Calculated properties

Task: estimate the PBEsol result for HfMgO$_{6}$Sc$_{2}$ in R3.
Answer: low-frequency dielectric constant 17.7

Task: estimate the PBEsol result for BaO$_{3}$Zn$_{2}$ in Immm.
Answer: low-frequency dielectric constant 26.8

Q: What does r2SCAN+D3(BJ)-ATM give for Cd$_{3}$MgSe$_{4}$ in P$\bar{4}$3m?
A: The low-frequency dielectric constant is 8.9.

Task: estimate the PBEsol result for Cs3RbN6Br2 in P4.
Answer: low-frequency dielectric constant 7.2

Q: What does PBEsol give for S$_{2}$SeTeZn$_{4}$ in Pm (under uniaxial strain of -0.8% in the [100] direction) (remark: doubtful)?
A: The low-frequency dielectric constant is 10.0.

Q: What does PBEsol give for AsAuSi in R3m (remark: doubtful)?
A: The low-frequency dielectric constant is 14.1.

Q: What does r2SCAN give for zinc-blende cadmium sulfide in F$\bar{4}$3m (under uniaxial strain of +1.6% in the [111] direction)?
A: The low-frequency dielectric constant is 9.2.
As measured, unstrained CdS (hexagonal, P63mc) has a static permittivity of 8.9 (single crystal).

Q: What does r2SCAN give for Al$_{3}$As$_{3}$GaP in Cm (biaxial ε$_{∥}$ = -1.5%, (010) plane)?
A: The low-frequency dielectric constant is 10.5.

Q: What does r2SCAN give for BrCCa$_{2}$IN$_{2}$ in Cm?
A: The low-frequency dielectric constant is 6.6.

Q: What does r2SCAN give for Hf$_{2}$O$_{8}$TiZr in Cmm2 (biaxial ε$_{∥}$ = +1.2%, (001) plane)?
A: The low-frequency dielectric constant is 77.9.

Task: estimate the r2SCAN result for 33R-silicon carbide in R3m (biaxial ε$_{∥}$ = -1.5%, (0001) plane).
Answer: low-frequency dielectric constant 9.8
Measurements on unstrained SiC (3C and 6H) find a static permittivity of 9.7.

Task: estimate the PBEsol result for alpha-beryllium oxide (under uniaxial strain of -1% in the [1$\bar{1}$00] direction).
Answer: low-frequency dielectric constant 7.0
When unstrained BeO (P63mc) is measured, the static permittivity is 6.9 (ceramic, at 1 MHz).

Q: What does PBEsol give for CrLu$_{2}$O$_{6}$ in I$\bar{4}$2m (sheared by +4.5% between the [110] and [001] axes)?
A: The low-frequency dielectric constant is 13.1.

Task: estimate the r2SCAN result for silica in C2/m.
Answer: low-frequency dielectric constant 9.1
Experiment gives SiO2 (amorphous, fused quartz) a static permittivity of 3.9 (at 1 MHz).

Q: What does PBEsol give for Na$_{2}$PRbS$_{4}$ in I$\bar{4}$2m?
A: The low-frequency dielectric constant is 7.4.

Q: What does PBEsol give for alpha-PbO2-type SnO2 in Pbcn (+2.4% biaxial strain in the (001) plane) (remark: doubtful)?
A: The low-frequency dielectric constant is 13.8.
As measured, unstrained SnO2 (P42/mnm) has a static permittivity of 9 (ceramic).